1. K$_2$Co$_3$(P$_2$O$_7$)$_2$·2H$_2$O [P2$_1$/c]: r²SCAN+U D$_{calc}$ 3.15 g/cm3, E$_{hull}$ (compound itself excluded from the hull) -7 meV atom⁻¹
2. C$_{26}$H$_{26}$O$_2$N$_{10}$S$_{14}$ [P$\bar{1}$]: r²SCAN+D4 net spin moment 0.00 Bohr magnetons per atom
3. Ba$_4$IrO$_6$(O$_2$) [P3$_1$21]: r2SCAN bulk modulus B$_0$ 89 GPa
4. AlSnAsO$_4$ [P2$_1$/m]: r²SCAN+rVV10 D$_{calc}$ 4.60 g/cm3, E$_{hull}$ (compound itself excluded from the hull) 170 meV atom⁻¹, atomisation energy per atom 5.12 eV per atom
5. MgScAlHfO$_6$ [R3]: HSE06 computed energy gap 6.78 eV
6. vanadium dioxyfluoride [Cc]: r2SCAN computed energy gap 2.08 eV
7. SiSO4 [P1]: r²SCAN+rVV10 D$_{calc}$ 2.55 g/cm3, E$_{hull}$ (compound itself excluded from the hull) 47 meV atom⁻¹, atomisation energy per atom 5.24 eV per atom
8. Ti2RuO5 [Cc]: r²SCAN+U D$_{calc}$ 5.46 g/cm3, E$_{hull}$ (compound itself excluded from the hull) 113 meV atom⁻¹
9. Zr3MoN5 [P21/m]: r²SCAN+rVV10 D$_{calc}$ 6.48 g/cm3, E$_{hull}$ (compound itself excluded from the hull) 16 meV atom⁻¹, atomisation energy per atom 6.91 eV per atom
10. NiSc$_2$O$_4$ [P$\bar{1}$]: r²SCAN+U D$_{calc}$ 4.52 g/cm3, E$_{hull}$ (compound itself excluded from the hull) 75 meV atom⁻¹
11. HfFe$_4$P$_2$ [P4$_2$/mnm]: r²SCAN with spin-orbit coupling, self-consistent self-consistent r2SCAN magnetocrystalline anisotropy constant K 0.75 MJ/m³, E$_{MCA}$ per magnetic atom (self-consistent r2SCAN+SOC) 0.104 meV
12. Nb2HgZn2Al2Si2 [Cmcm]: r2SCAN E$_f$ -0.26 eV per atom
13. Sr$_5$P$_2$O$_2$ [Ima2]: r²SCAN+rVV10 average volume per atom 25.7 Å^3/atom
14. Mn$_4$Sn [I4/m]: r2SCAN shear elastic modulus 44 GPa, modulus of elasticity 110 GPa
15. Ti$_2$NiGe$_2$ [Pmc2$_1$]: r2SCAN average volume per atom 14.6 Å^3/atom
16. LaTaCuSi [C2/m]: r2SCAN computed energy gap 0.00 eV